Computed values

compound & space group & case & functional & remark & Eb(solute–vacancy), with Eb > 0 for attraction [eV] \\
\hline
MoC (molybdenum monocarbide) & P-6m2 & iron diffusion by exchange with a vacancy, on the Mo sublattice, in a pair with one Mo vacancy & PBEsol on r²SCAN geometries & not checked against measurements & 0.13 \\
Pd2Si & P-62m & Na migration by the vacancy mechanism, on Pd's site, paired with a vacancy of Pd & RPBE on r²SCAN geometries & not checked against measurements & 0.04 \\
NbC (niobium(IV) carbide) & Fm-3m & potassium diffusion by exchange with a vacancy, on the Nb sublattice, in a pair with one Nb vacancy & r2SCAN & not checked against measurements; may not be converged with the cell's size; the host rearranges differently round the pair and the lone vacancy & 0.36 \\
TiSi2 (titanium disilicide) & Fddd & antimony diffusion by exchange with a vacancy, on the Si sublattice, in a pair with one Si vacancy, cell setting with a < b < c & r2SCAN & not checked against measurements & 0.51 \\
RuAl (ruthenium monoaluminide) & Pm-3m & palladium diffusion by exchange with a vacancy, from substitutional Pd on the Al sublattice plus an Al vacancy, the most stable pair having Pd on an Ru site & r2SCAN & not checked against measurements; a structure wasn't relaxed in its final electronic state; a lower, disordered structure isn't counted; the vacancy wasn't relaxed in its final electronic state & 0.51 \\
Nb2N (niobium subnitride) & P-31m & tin diffusion by exchange with a vacancy, on the Nb sublattice, in a pair with one Nb vacancy & optB86b-vdW on r²SCAN geometries & not checked against measurements; the host rearranges differently round the pair and the lone vacancy & 0.71 \\
Ti2AlC & P63/mmc & Be migration by the vacancy mechanism, on Al's site, paired with a vacancy of Al & optB86b-vdW on r²SCAN geometries & not checked against measurements & 0.03 \\
Mo3Al & Pm-3n & W migration by the vacancy mechanism, on Mo's site, paired with a vacancy of Mo & RPBE on r²SCAN geometries & not checked against measurements & 0.01 \\
ScAl & Pm-3m & Ti migration by the vacancy mechanism, on Sc's site, paired with a vacancy of Sc & optB86b-vdW on r²SCAN geometries & not checked against measurements & 0.12 \\
HfC (hafnium(IV) carbide) & Fm-3m & gallium diffusion by exchange with a vacancy, on the C sublattice, in a pair with one C vacancy & RPBE on r²SCAN geometries & not checked against measurements & 0.07 \\
TaC (tantalum(IV) carbide) & Fm-3m & palladium diffusion by exchange with a vacancy, on the C sublattice, in a pair with one C vacancy & RPBE on r²SCAN geometries & not checked against measurements & 0.14 \\
WC (tungsten monocarbide) & P-6m2 & indium diffusion by exchange with a vacancy, on the C sublattice, in a pair with one C vacancy & r2SCAN & not checked against measurements & 0.54 \\
Ta2C (ditantalum carbide) & P-3m1 & potassium diffusion by exchange with a vacancy, on the Ta sublattice, in a pair with one Ta vacancy & optB86b-vdW on r²SCAN geometries & not checked against measurements & 2.85 \\
Ta2N (tantalum heminitride) & P-31m & chromium diffusion by exchange with a vacancy, on the Ta sublattice, in a pair with one Ta vacancy & r2SCAN & not checked against measurements & 0.27 \\
TiSi (titanium monosilicide) & Pnma & iron diffusion by exchange with a vacancy, Ti-site substitution plus Ti vacancy, b < c < a cell convention & optB86b-vdW on r²SCAN geometries & not checked against measurements & 0.34 \\
ZrC (zirconium(IV) carbide) & Fm-3m & tin diffusion by exchange with a vacancy, on the C sublattice, in a pair with one C vacancy & RPBE on r²SCAN geometries & not checked against measurements & 0.17 \\